According to r2SCAN meta-GGA, a (100)-oriented surface of MgPb₂SSe₂ in Imm2 (film 6.1 angstroms in thickness) has a surface formation energy of 0.73 J m-2. At the r2SCAN+rVV10 level, a (010)-oriented surface of V₁₁Cr in Cmmm (film 18.8 angstroms in thickness) shows a surface formation energy of 2.96 J m-2. At the vdW-DF3-opt1 level, a (100)-oriented surface of LaCoAl in Pbcm (film 11.1 angstroms in thickness) (remark: doubtful: it includes the strain energy of another functional's geometry) shows a surface formation energy of 0.89 J m-2. At the DFT (PBEsol) level, a (112̄0)-oriented surface of HfTiV₂N₄ in R3m (film 6.0 angstroms in thickness) shows a surface formation energy of 2.46 J m-2. According to PET-OMat-S (machine-learned potential), a (110)-oriented surface of Rh₄PdGa₅ in P4/mmm (film 8.4 angstroms in thickness) has a surface formation energy of 1.09 J m-2. At the HSE06 hybrid DFT level, a (112̄0)-oriented surface of Ta₂W in P3̄m1 (film 9.1 angstroms in thickness) (remark: doubtful: it includes the strain energy of another functional's geometry) shows a surface formation energy of 2.95 J m-2. At the PET-OMAD-S (machine-learned potential) level, a (0001)-oriented surface of BaPb₃ in R3̄m (film 5.7 angstroms in thickness) shows a surface formation energy of 0.30 J m-2. At the DFT (PBEsol) level, a (100)-oriented surface of La₃AuAg₃ in Imm2 (film 7.4 angstroms in thickness) shows a surface formation energy of 0.96 J m-2. At the r2SCAN meta-GGA level, a (100)-oriented surface of HfNb₂Mo₈ in C2/m (film 7.8 angstroms in thickness) shows a surface formation energy of 3.18 J m-2. At the r2SCAN meta-GGA level, the (010) surface of V3S4 in C2/m (7.9 Å film) (remark: not the ground state; doubtful) shows a surface formation energy of 0.71 J m-2. At the HISS level, the (10-10) surface of IrRh2NiAl4 in R-3m (3.6 Å film) (remark: doubtful: it includes the strain energy of another functional's geometry) shows a surface formation energy of 2.37 J m-2. At the HSE06 hybrid DFT level, a (101̄0)-oriented surface of CaMgIn in P6̄2m (film 6.9 angstroms in thickness) (remark: doubtful: it includes the strain energy of another functional's geometry) shows a surface formation energy of 0.86 J m-2.